First-principles data

Task: estimate the HSE06 hybrid DFT result for CaY2Te4 (C2/m).
Answer: electronic part of the relative permittivity (εel) 6.64, frequency of the lowest Γ-point optical mode 60 cm-1 and highest zone-centre phonon wavenumber with the longitudinal-optical (LO) correction 214 cm-1

Q: What does r2SCAN+rVV10 give for ZnMg₃O₄ (Pmn2₁)?
A: The bulk modulus is 132 GPa.

Q: What does r2SCAN meta-GGA give for the (310) bcc Ca surface (remark: perhaps lowered by a distortion)?
A: The surface energy σ is 0.5 J m-2.

Task: estimate the r2SCAN+U result for V₂Ga₄O₉ (C2/m).
Answer: maximum magnetic moment on an individual atom 1.52 Bohr magnetons, magnetization 0.00 T and energy gain of the FM state over the most stable alternative spin configuration -12 meV per magnetic atom

Task: estimate the r2SCAN+U result for scheelite-type Mo₂GdLiO₈ (I4̄) (remark: without LO-TO splitting).
Answer: ω_max(Γ) 897 cm-1

Task: estimate the r2SCAN+rVV10 result for Ta₂Te (P4/nmm).
Answer: average volume per atom 22 Å3/atom

Task: estimate the r2SCAN+DMFT at 600 K result for Cr₃BO₆ (Pnma) (double counting: following, kelvin: 600).
Answer: proportion of states on the magnetic ions at the poorer edge of the DMFT band gap, defined as 0 if the gap is absent or set by a broad band 74 %

Task: estimate the r2SCAN meta-GGA result for GaCu₄Ho₂Si₃ (P4mm).
Answer: E_f -0.6 eV per atom

Q: What does Boltzmann equation in r2SCAN give for HgCu₂SiTeS₃ (Cm)?
A: The relative coherence contribution to the lattice thermal conductivity at 300 K (BTE, r2SCAN) is 11.23 %, the ratio of maximum to minimum directional lattice thermal conductivity at 300 K from the Boltzmann transport equation with the r2SCAN functional is 1.63, the lowest principal lattice thermal conductivity at 300 K from the phonon Boltzmann equation with r2SCAN force constants is 0.67 W m-1 K-1, the average phonon linewidth-to-frequency ratio at 300 K from the Boltzmann transport equation with r2SCAN is 4.84 % and the lattice thermal conductivity (κxx + κyy + κzz)/3 at 300 K (r2SCAN, BTE) is 0.93 W m-1 K-1.

Q: What does r2SCAN meta-GGA give for Co₂MnNa₂ (Immm)?
A: The magnetization M is 0.0 Bohr magnetons per atom.

Task: estimate the r2SCAN+U result for Mn₂Ba₂O₅ (Cmcm).
Answer: density 5.83 g/cm³ and E_hull (compound itself excluded from the hull) 41 meV atom⁻¹

Q: What does Boltzmann equation in r2SCAN+rVV10, with Zn's mass set to 112.4 give for Zn2SeS (P3m1) (temperature: 300, mass of: Zn, mass: 112.4)?
A: The κl,avg (300 K, BTE, r2SCAN, mass of one element modified) is 25.47 W m-1 K-1, the maximum directional κL at 300 K from the r2SCAN phonon Boltzmann transport equation with one element's mass modified is 27.24 W m-1 K-1, the smallest principal component of the lattice thermal conductivity tensor at 300 K from the Boltzmann transport equation with r²SCAN and a modified mass for one element is 24.59 W m-1 K-1, the ratio of κph along the most conductive direction to that along the least conductive at 300 K with one element assigned a different mass (Boltzmann transport, r²SCAN meta-GGA) is 1.11, the κ_lat (avg., isotopically pure, 300 K, r2SCAN-BTE, mass of one element modified) is 27.23 W m-1 K-1 and the mean fractional linewidth ⟨Γ/ω⟩ at T = 300 K from the phonon BTE (r2SCAN, one element assigned a different mass) is 1.68 %.

Task: estimate the r2SCAN meta-GGA result for CsCl-type AlSc.
Answer: average volume per atom 19 Å3/atom

Task: estimate the Boltzmann equation in the hybrid HSE06 result for In3GaP4 (I-42m) (temperature: 300).
Answer: direction-averaged lattice thermal conductivity κ_lat at 300 K from the HSE06 phonon BTE 46.56 W m-1 K-1, phonon thermal conductivity κph at 300 K in the direction of poorest heat conduction, calculated with HSE06 45.4 W m-1 K-1, max-to-min anisotropy ratio of the phonon thermal conductivity at 300 K from HSE06 BTE calculations 1.04, mean relative phonon linewidth at 300 K (BTE, HSE06) 0.25 % and HSE06 BTE fraction of phonon thermal conductivity arising from intermode tunneling at 300 K 0.09 %

Task: estimate the r2SCAN meta-GGA result for Th3IrSe2 (C2/m).
Answer: E_f -1.6 eV per atom

Task: estimate the HSE06 hybrid DFT result for Ti3SnO8 (Immm).
Answer: theoretical band-gap energy 3.4 eV

Task: estimate the r2SCAN meta-GGA result for NbNiAs (Pnma).
Answer: bulk modulus 201 GPa

Task: estimate the r2SCAN+rVV10 result for Hg₃SeF₄ (Cc).
Answer: density 8.49 g/cm³, E_hull (compound itself excluded from the hull) 16 meV atom⁻¹ and E_coh 2.38 eV per atom

Task: estimate the AMSET without the carriers' screening of phonons (r2SCAN's bands fitted to HSE06's, with spin-orbit coupling) result for In₄Se₃ (Pnnm).
Answer: POP share of the total hole scattering rate at 600 K (pure crystal) 94 %, ratio of the maximum p-type power factor along the best axis to the worst-axis power factor at the same carrier concentration (AMSET, 600 K) 3.1, AMSET best-axis power factor S²σ at optimal hole doping at 600 K 6.4 μW/(cm K²), AMSET electrical conductivity at 600 K for a hole concentration of 10¹⁹ cm⁻³ 56 S/cm and AMSET-calculated mobility at 600 K for a hole concentration of 10¹⁹ cm⁻³ 35 cm²/Vs

Task: estimate the full matrix elements in PBEsol, on HSE06's bands result for WAg₂Se₄ (I4̄2m).
Answer: μn computed using full matrix elements 170 cm²/Vs

Q: What does r2SCAN's bands fitted to HSE06's (with spin-orbit coupling) give for CdMgSe₂ (P4̄m2)?
A: The band-gap energy of the bands employed, from HSE06 with spin-orbit coupling (SOC) is 2.31 eV.

Task: estimate the ensemble Monte Carlo (on r2SCAN's valleys corrected by HSE06) result for SnZn₃K₂P₄ (Cm).
Answer: electron drift velocity at 100 kV/cm 1.49 10⁷ cm/s

Q: What does an optimally tuned hybrid (PBE-based) give for calcite-type InBO₃?
A: The optimally tuned short-range exact-exchange fraction is 29.5 % and the spread of the Wannier function used for tuning is 0.96 Å².

Task: estimate the Boltzmann equation in r2SCAN+rVV10 result for HgAg₂SiTe₂Se₂ (C2).
Answer: mean phonon Γ/ω (r2SCAN+vdW, 300 K) 13.1 %